Calculated properties

| Compound | System | Method | Remark | Net s spin on the atom (in its PAW sphere) [electrons] | Net p spin on the atom (in its PAW sphere) [electrons] | Net d spin on the atom (in its PAW sphere) [electrons] |
|---|---|---|---|---|---|---|
| amorphous InGaZnO4 with a low mass density of 5.53 g cm⁻³ | Ga atom (neighbours O at 1.83, 1.84, 1.86 and 1.91 Å; nearest metal In at 3.02 Å; 5.27 Å from the defect) at an O vacancy holding one H (charge 0; as H on metal; the missing O was bonded to 1 In and 2 Zn; nearest metals Zn at 1.5 Å, Zn at 2.2 Å, In at 2.3 Å, Ga at 3.0 Å and Zn at 3.4 Å) | r2SCAN meta-GGA | a learned potential made the glass; it may ionize in a larger cell; this form is never the stable one in HSE06 | 0.003 | 0.003 | 0.001 |
| amorphous In-Ga-Zn oxide (In:Ga:Zn = 1:3:6) | Zn atom (neighbours O at 1.95, 1.97, 2.08 and 2.11 Å; nearest metal Zn at 2.77 Å; 2.52 Å from the defect) at an O vacancy holding one H (charge 0; as H on metal; the missing O was bonded to 1 Ga and 3 Zn; nearest metals Zn at 1.5 Å, Ga at 2.0 Å, Zn at 2.5 Å, Ga at 3.1 Å and Zn at 3.1 Å) | HSE06 on r2SCAN geometries | a learned potential made the glass; this form is never the stable one in HSE06 | 0.002 | 0.004 | 0.003 |